First-principles data

[r2SCAN meta-GGA] Ta6W5Mo in Immm, orthorhombic: bulk modulus = 255 GPa
[SG4] Sc4As3Se in Pm-3m, cubic, Cl atom occupying a Se lattice site, substituted fraction x = 1/4: ΔE_sub = 0.72 eV
[r2SCAN meta-GGA] Sc2HfRu3 in P-3m1, trigonal: unit-cell edge length a = 4.532 Å, c = 11.08 Å
[optPBE-vdW] Co4Ni3Ag in P2/m, neutral Ag-on-Co antisite (next to 4 Ag, 6 Co and 2 Ni), 32-atom cell: average DOS within approximately ±0.4 eV of the Fermi level = 1.173 states/eV per atom, spin polarization ratio near the Fermi energy = -71.20 %, total magnetic moment per cell = 32.02 Bohr magnetons, maximum site-projected spin moment = 1.713 Bohr magnetons
[r2SCAN meta-GGA] Ca3Ni2Zn2Sb4 in P-3m1, trigonal: average DOS within approximately ±0.4 eV of the Fermi level = 0.525 states/eV per atom
[DFT (PBEsol)] ordered Sr0.8Ca0.2S in I4/mmm, tetragonal, neutral S vacancy (next to 4 Ca and 2 Sr), periodic cell with 30 atoms (remark: doubtful): total magnetic moment per cell = 0.176 Bohr magnetons, maximum site-projected spin moment = 0.007 Bohr magnetons
[r2SCAN meta-GGA] PdNi2Sn4 in C2/m, monoclinic: heat of formation = -0.26 eV atom⁻¹
[HISS] Pt2ZnGa2 in P4/mbm, tetragonal, (100) surface plane, d_slab = 13.9 Å: work function Φ = 5.03 eV
[r2SCAN+SOC] CsLuTe2 in R-3m, rhombohedral, (11-20) surface plane, d_slab = 4.4 Å: calculated minimum direct band gap = 2.530 eV
[DFT-LDA] CaBi2S4, 2D form: EA = 5.17 eV
[DFT-LDA] Zr4P3S in R-3m, rhombohedral, neutral P-on-S antisite, periodic cell with 32 atoms: average DOS within approximately ±0.4 eV of the Fermi level = 0.450 states/eV per atom
[PET-MAD-S 1.6 (machine-learned potential)] CaRh2Al2 in P4/nmm: heat of formation = -0.82 eV atom⁻¹
[HSE06 hybrid DFT] Y3AsS2 in Immm, (100) surface, 7.9 Å film: calculated VBM–CBM gap = 0.00 eV
[HSE12] Ag2CdGeS4 in I-42m, tetragonal, (100) surface plane, d_slab = 13.9 Å: calculated VBM–CBM gap = 2.00 eV [expt.: bulk Ag2CdGeS4 (orthorhombic): band gap = 2.32 eV]
[r2SCAN meta-GGA] Pt2Cu3 in P42/m, (001) surface, 7.6 Å film: nearest-neighbor distance averaged over all atoms = 2.531 Å, film thickness t from the outermost nuclear positions = 5.707 Å, smallest interatomic separation = 2.505 Å
[HSE06 hybrid DFT] Mo3InS3 in P63/m, (0001) surface, 8.8 Å film: calculated VBM–CBM gap = 0.00 eV
[DFT (PBEsol)] RuCoAl in F-43m, cubic, neutral Co vacancy, 24 atoms per supercell, pure elements as reference: energy of formation = 1.72 eV
[DFT (PBEsol)] scheelite-type CaMoO4 in I41/a, tetragonal, Si atom occupying an O lattice site, substituted fraction x = 1/16 (remark: doubtful: the cell isn't fully relaxed): total magnetic moment per cell = 2 Bohr magnetons, maximum site-projected spin moment = 0.377 Bohr magnetons
[optB88-vdW] W2Mo3S2Se8 in Cm, monoclinic, 2D form, 1 ML: EA = 4.22 eV
[HSE06 hybrid DFT] Ti2Se3 in R-3c, rhombohedral (remark: doubtful): calculated VBM–CBM gap = 0.57 eV
[r2SCAN+SOC] Au3GaSn in P21/m, monoclinic, (010) surface plane, d_slab = 6.3 Å (remark: doubtful: it includes the strain energy of another functional's geometry): surface energy σ = 0.76 J/m2
[DFT (PBEsol)] Bi4MoWO12 in Cm, monoclinic: mean atomic volume = 13.7 Å^3/atom
[HSE06 hybrid DFT] BaSr2Ga2Si2, slab model of the (010) surface, ca. 12 Å thick, in the ordered crystal's own setting, outermost Ba sites occupied by Na: calculated VBM–CBM gap = 0.00 eV
[HSE06 hybrid DFT] Ir3Ni, slab model of the (100) surface, approx. thickness 8 Å, Ru instead of the outermost Ir: work function Φ = 5.11 eV
[HISS] InSiO3 in P-31m, trigonal, (11-20) surface plane, d_slab = 9.5 Å: calculated minimum direct band gap = 4.467 eV
[r2SCAN meta-GGA] DyFe4Si2 in P42/mnm, tetragonal: average DOS within approximately ±0.4 eV of the Fermi level = 0.906 states/eV per atom, spin polarization ratio near the Fermi energy = -34.35 %, maximum site-projected spin moment = 4.736 Bohr magnetons
[r2SCAN meta-GGA] Ga7N2P5 in I-4m2, tetragonal, Cd atom occupying a Ga lattice site (site 4 of 4), dopant: Cd, 14.3%: calculated occupied-unoccupied gap = 0.000 eV
[DFT (PBEsol)] Sc3Co2Zn in P4/mmm, tetragonal, (101) surface plane, d_slab = 11.8 Å: work function Φ = 3.66 eV
[r2SCAN+SOC] CaRu2P2 in I4/mmm, tetragonal, Mg atom occupying a Ca lattice site, substituted fraction x = 1/5: average DOS within approximately ±0.4 eV of the Fermi level = 0.296 states/eV per atom
[DFT (PBEsol)] YPd7Si2 in I4/mmm, tetragonal: bulk modulus = 167 GPa
[r2SCAN meta-GGA] CuAu-type NiPt, Zn atom occupying a Pt lattice site, substituted fraction x = 1/16: average DOS within approximately ±0.4 eV of the Fermi level = 0.936 states/eV per atom, spin polarization ratio near the Fermi energy = -56.29 %, total magnetic moment per cell = 19.56 Bohr magnetons, maximum site-projected spin moment = 0.955 Bohr magnetons
[HSE06 hybrid DFT] La2BiO2 in I4/mmm, tetragonal, H atom occupying an O lattice site, substituted fraction x = 1/10 (remark: doubtful: the cells may differ in a second way, such as a distortion that only some of them made, so their differences needn't come from the stated change): average DOS within approximately ±0.4 eV of the Fermi level = 0.112 states/eV per atom